Computed values

pristine (-111) facet of m-HfO2, surface Hf atom (bonded to 6 O, and to N of the adsorbate; 1.1 Å below the adsorbate-free surface's top heavy atom) beside intact adsorbed NH3, areal coverage of 0.76 per square nanometer
functional: r2SCAN ΔSCF on r2SCAN+rVV10 geometries
remark: its lab check passed, but had no case like this; less sure for a transition metal in a compound
Hf 4f7/2 chemical shift referenced to the substrate's own Hf 4f7/2 line: 0.24 eV
initial-state term of ΔEB(Hf 4f7/2) relative to the substrate line: 0.14 eV
ΔBE_final(Hf 4f7/2) vs. substrate peak: 0.10 eV

(101) surface of α-cristobalite SiO2 with a single-silanol density of 4.9 nm⁻², Hf atom (in Cl3H2HfO3Si; bonded to 3 O, and to 2 O of the surface) of the adsorbed product of the step Hf-O-H* + SiCl4 → Hf-O-SiCl3* + HCl (earlier: HfCl4 binds at O-H and loses Cl as HCl, then H2O replaces the grafted group's Cl with OH, releasing HCl (three times)), areal coverage of 0.61 per square nanometer
functional: r2SCAN ΔSCF on r2SCAN+rVV10 geometries
remark: not checked against measurements; the product may have lower forms; less sure for a transition metal in a compound
shift in Hf 4f7/2 core ionisation energy relative to hafnium attached to 4 Cl in HfCl4 gas: -1.28 eV
Hf 4f7/2 CLS in the initial-state approximation, relative to Hf bonded to 4 Cl in an isolated HfCl4 molecule: -1.03 eV
screening term in ΔEB(Hf 4f7/2) relative to Hf bound to 4 Cl in HfCl4(g): -0.25 eV

AlN(0001), with three F for every four top Al atoms, Hf atom (bonded to 4 Cl, and to 2 F of the surface) of intact adsorbed HfCl4, coverage 1.00 per nm²
functional: PBEsol ΔSCF on r2SCAN+rVV10 geometries
remark: not checked against measurements; the slab has an unscreened polarization field; a bond of the surface opens; less sure for a transition metal in a compound
shift in Hf 4f7/2 core ionisation energy relative to hafnium attached to 4 Cl in HfCl4 gas: -0.35 eV